DFT results

N2 adsorbed on Ru(0001), with a full layer of H in fcc hollows, coverage 0.99 per nm², intact by rev-vdW-DF2 (remark: not checked against measurements) → ΔE_ads (negative means binding) -0.09 eV